Simulation summary

hafnium diselenide (No. 194) was studied in rev-vdW-DF2, where its heat of formation equals -1.2 eV/atom.

Mg3 Pb2 S4 Se1 (No. 44) was studied in PBEsol, where its heat of formation equals -0.9 eV/atom.